| Formula | Space group | Functional | r2SCAN high-frequency relative permittivity |
|---|---|---|---|
| Li3Nb3TeO12 | R3 | r2SCAN | 4.96 |
| Ba$_5$Sb$_2$O$_2$ | P4/mmm | r2SCAN | 7.49 |
| Sr$_3$Ga$_2$O$_6$ | I4/mmm | r2SCAN | 3.79 |
| Bi$_3$TaO$_7$ | P$\bar{1}$ | r2SCAN | 5.41 |